Calculated properties

| Crystal | Space group | Case | Method | Result |
|---|---|---|---|---|
| Na9Sr3Ni3MoF24 | P1 | element: Na | DFT-r2SCAN | mean binding energy of the Na 4.31 eV per atom; mean voltage for removing all the Na 4.31 V; swelling with the Na, against the emptied crystal 19.3 %; energy above rivals with all the Na removed 45 meV per atom; specific energy as a cathode for Na 868 Wh/kg |
| NaMnSi2O6 | C2/c | element: Na | r²SCAN+U | mean binding energy of the Na 3.86 eV per atom; mean voltage for removing all the Na 3.86 V; swelling with the Na, against the emptied crystal 9.0 %; energy above rivals with all the Na removed 91 meV per atom; mean voltage of taking out all its Na 3.86 V |